DFT results

Within PBE+U, Ba2CrTeO6 (R-3m, No. 166) is found to have a net moment of 0.0 μB per atom.
ScHfFe4 (F-43m, No. 216) (+3% biaxial strain in the (110) plane) was studied in DFT-PBEsol, where its net moment equals 1.0 μB per atom.
Within DFT-PBE, AgCu2Co (P-6m2, No. 187) is found to have a net moment of 0.4 μB per atom.
Bi2FeAlO6 (P4/mmm) (at 3 GPa) was studied in optB88-vdW (remark: doubtful), where its net moment equals 0.2 μB per atom.
Pb2HfRuO6 (P4mm, No. 99) (at 10 GPa) was studied in DFT-PBE, where its net moment equals 0.1 μB per atom.
stannite Cu2MnSnSe4 (I-42m) was studied in DFT-PBEsol, where its net moment equals 0.6 μB per atom.
CoSnF6 (Fm-3m, No. 225) was studied in r2SCAN+rVV10, where its net moment equals 0.4 μB per atom.
Within DFT-r2SCAN, siderite (FeCO3) (R-3c, No. 167) (+1% biaxial strain in the (11-20) plane) is found to have a net moment of 0.8 μB per atom.
Within WC, CaCoO2 (P4/mmm) is found to have a net moment of 0.5 μB per atom.
Bh CoPt (P-6m2, No. 187) (at 4 GPa) was studied in WC, where its net moment equals 1.1 μB per atom. Experimentally, CoPt (CuAu type, P4/mmm) at ambient pressure has a saturation moment per atom of 1 μB (0 K, ordered state).
Cs2LiMoF6 (Fm-3m, No. 225) was studied in DFT-PBEsol, where its net moment equals 0.3 μB per atom.
Ba2RuCoO6 (P3m1, No. 156) was studied in DFT-r2SCAN, where its net moment equals 0.6 μB per atom.
Within PBE+U, Cs5RbMn2O5 (Cm, No. 8) is found to have a net moment of 0.0 μB per atom.
Within DFT-HSE06, LiCrS2 (C2/m, No. 12) (+1.6% biaxial strain in the (001) plane, other dimensions held) is found to have a net moment of 0.0 μB per atom.
Within WC, CoAgAl2 (P4/mmm) is found to have a net moment of 0.1 μB per atom.
BiCo3F12 (Im-3m, No. 229) was studied in PBE+U, where its net moment equals 0.2 μB per atom.
VTaO4 (I-4m2) (spins alternating (110) planes) was studied in DFT-r2SCAN, where its net moment equals 0.0 μB per atom.
Co2PdNi2 (R-3m, No. 166) (+2% biaxial strain in the (0001) plane, other dimensions held) was studied in DFT-PBEsol, where its net moment equals 1.0 μB per atom.
Within RPBE+U, H2CoSeO5 (C2/c) is found to have a net moment of 0.3 μB per atom.
Within DFT-PBE, MnFeCo2 (P4/mmm, No. 123) is found to have a net moment of 2.2 μB per atom.
TiBiSc2O6 (R3, No. 146) was studied in DFT-PBE, where its net moment equals 0.1 μB per atom.
CdNiO2 (Fd-3m) was studied in DFT-r2SCAN, where its net moment equals 0.5 μB per atom.
Within rSCAN, BeCu4O6 (R-3m, No. 166) (remark: doubtful) is found to have a net moment of 0.0 μB per atom.
An isolated sheet of FeBr2 (+2% biaxial strain in its plane) was studied in DFT-PBE, where its net moment equals 1.3 μB per atom.